Computed values

At the DFT (r2SCAN) level, β-Cu<sub>2</sub>V<sub>2</sub>O<sub>7</sub> (11-1) (outermost layer CuO<sub>3</sub>, subsurface CuO) shows a γ<sub>surf</sub> of 0.56 J/m².
According to DFT (r2SCAN), KLiYF<sub>5</sub> (11-1) (P2<sub>1</sub>/c, no. 14) (outermost layer 2 F, subsurface K) has a γ<sub>surf</sub> of 0.40 J/m².
According to r2SCAN+rVV10, the (001) surface of Sr4Bi2O (I4/mmm) (ending in Sr over Bi) has a γ<sub>surf</sub> of 0.49 J/m².
At the DFT (r2SCAN) level, zinc-blende MgS (110) (outermost layer MgS, subsurface MgS) shows a γ<sub>surf</sub> of 0.67 J/m².
At the DFT (r2SCAN) level, the (010) surface of Sr2Ag3Au (Cm) (ending in Sr2Ag3Au over Sr2Ag3Au) shows a γ<sub>surf</sub> of 0.80 J/m².
At the DFT (r2SCAN) level, α-CsHF<sub>2</sub> (100) (outermost layer F, subsurface CsH) shows a γ<sub>surf</sub> of 0.19 J/m².
At the r2SCAN+rVV10 level, the (001) surface of C12H12Cl4Cu2N6 (C2/c) (ending in H over CH, H (out of CuH), C (out of C2H), C, Cl, N, C (out of CCl), CH (out of C2H), Cu (out of CuH), C and NH2Cl) shows a γ<sub>surf</sub> of 0.26 J/m².
According to DFT (r2SCAN), BaMgAu<sub>2</sub>Zn<sub>2</sub> (01-12) (P-3m1, no. 164) (outermost layer Au, subsurface BaMgZn<sub>2</sub>) has a γ<sub>surf</sub> of 0.74 J/m².
According to DFT (r2SCAN), the (001) surface of tetragonal Au2TbSi2 (I4/mmm) (half a layer of Au termination above Si) has a γ<sub>surf</sub> of 1.05 J/m².
At the r2SCAN+U level, the (0001) surface of NiPdO3 (R-3) (ending in Ni over 3 O) shows a γ<sub>surf</sub> of 0.98 J/m².
At the DFT (r2SCAN) level, Heusler Co<sub>2</sub>MnGa (110) (outermost layer Co<sub>2</sub>MnGa, subsurface Co<sub>2</sub>MnGa) shows a γ<sub>surf</sub> of 2.07 J/m².
According to DFT (r2SCAN), VNiGe (001) (Pnma, no. 62) (outermost layer V, subsurface Ge) has a γ<sub>surf</sub> of 2.17 J/m².
At the DFT (r2SCAN) level, RuSn<sub>2</sub> (100) (I4/mcm, no. 140) (outermost layer Sn, subsurface Ru) shows a γ<sub>surf</sub> of 1.16 J/m².
According to DFT (r2SCAN), theta-Ni<sub>2</sub>Si (11-20) (outermost layer Ni<sub>2</sub>Si, subsurface Ni<sub>2</sub>Si) has a γ<sub>surf</sub> of 1.83 J/m².
According to DFT (r2SCAN), YNiGe (101) (Pnma, no. 62) (outermost layer Y<sub>2</sub>NiGe, subsurface NiGe) has a γ<sub>surf</sub> of 1.17 J/m².
According to DFT (r2SCAN), TaNbO<sub>4</sub> (001) (C2/m, no. 12) (outermost layer O, subsurface Ta) has a γ<sub>surf</sub> of 0.94 J/m².
At the r2SCAN+U level, ScVO<sub>3</sub> (001) (Pnma, no. 62) (outermost layer O, subsurface 2 O and Sc) shows a γ<sub>surf</sub> of 1.81 J/m².
At the DFT (r2SCAN) level, AgAsS (010) (Pnma, no. 62) (outermost layer AgAsS, subsurface AgAsS) shows a γ<sub>surf</sub> of 0.40 J/m².
At the DFT (r2SCAN) level, CaCuSb (10-10) (P6<sub>3</sub>/mmc, no. 194) (outermost layer Cu (out of CuSb), subsurface Sb (out of CuSb) and 2 Ca) shows a γ<sub>surf</sub> of 0.83 J/m².
According to DFT (r2SCAN), the (100) surface of Pd2ZrSn (Fm-3m) (ending in half a plane of Pd over ZrSn) has a γ<sub>surf</sub> of 1.65 J/m².
At the r2SCAN+rVV10 level, AgTa<sub>2</sub>F<sub>12</sub> (101) (P-1, no. 2) (outermost layer 2 F, subsurface F) shows a γ<sub>surf</sub> of 0.20 J/m².
According to DFT (r2SCAN), the (0001) surface of Ca2LaAg2Al7 (R-3m) (ending in half a plane of Al over Ca) has a γ<sub>surf</sub> of 1.01 J/m².
At the r2SCAN+rVV10 level, Ca<sub>5</sub>TeSe<sub>4</sub> (001) (I4/m, no. 87) (outermost layer Ca<sub>5</sub>TeSe<sub>4</sub>, subsurface Ca<sub>5</sub>TeSe<sub>4</sub>) shows a γ<sub>surf</sub> of 0.51 J/m².
At the DFT (r2SCAN) level, ThMoB<sub>4</sub> (010) (Cmmm, no. 65) (outermost layer Th, subsurface 2 B) shows a γ<sub>surf</sub> of 2.42 J/m².
According to DFT (r2SCAN), SrRh<sub>5</sub>As<sub>2</sub> (100) (Immm, no. 71) (outermost layer SrRh<sub>5</sub>As<sub>2</sub>, subsurface SrRh<sub>5</sub>As<sub>2</sub>) has a γ<sub>surf</sub> of 1.45 J/m².
According to DFT (r2SCAN), Ba<sub>2</sub>InGaO<sub>5</sub> (110) (Imma, no. 74) (outermost layer half a layer of InO, subsurface Ba) has a γ<sub>surf</sub> of 1.27 J/m².
According to r2SCAN+U, FeAl<sub>2</sub>O<sub>4</sub> (001) (I4<sub>1</sub>/amd, no. 141) (outermost layer half a layer of Fe, subsurface 2 O) has a γ<sub>surf</sub> of 1.53 J/m².
According to DFT (r2SCAN), beta-ZrSi (111) (outermost layer Si, subsurface Zr) has a γ<sub>surf</sub> of 1.60 J/m².
At the DFT (r2SCAN) level, thortveitite-type Ca<sub>2</sub>As<sub>2</sub>O<sub>7</sub> (110) (C2/m, no. 12) (outermost layer 2 O, subsurface Ca) shows a γ<sub>surf</sub> of 0.63 J/m².
According to r2SCAN+rVV10, Tl<sub>2</sub>Se<sub>3</sub> (001) (C2/c, no. 15) (outermost layer half a layer of Se, subsurface Se and Tl) has a γ<sub>surf</sub> of 0.31 J/m².
At the r2SCAN+rVV10 level, the (110) face of cubic cesium hexachloroiridate (Cs2IrCl6) (Fm-3m, no. 225) (top layer 2 Cl, then Cs2IrCl2) shows a γ<sub>surf</sub> of 0.23 J/m².
At the DFT (r2SCAN) level, Ni<sub>4</sub>PdAlP (101) (P4/mmm, no. 123) (outermost layer half a layer of Pd, subsurface Ni) shows a γ<sub>surf</sub> of 2.08 J/m².